Within r²SCAN, CoNiZr₂ in P1̄ is found to have a C45 of -2.6 GPa, a C46 of -1.6 GPa and a C56 of -20.9 GPa.

BiCTi₂ in Pmmn was studied in r2SCAN+rVV10, where its compression modulus equals 68 GPa.

BaMnO₈V₂ in C2/m was studied in r2SCAN+U shifted to the HSE06 gap, where its index of refraction at 19° to the a-axis for a wavelength of 589 nm equals 2.15, its refractive index along the b axis at 589 nm equals 2.19 and its refractive index n for 589 nm light polarised at 23° to the c axis equals 2.20.

Fe₂O₇Zn₃ in Cmc2₁ was studied in r2SCAN+U, where its valence-band separation E_v1 − E_v2 within the VBM spin channel equals 0.00 eV.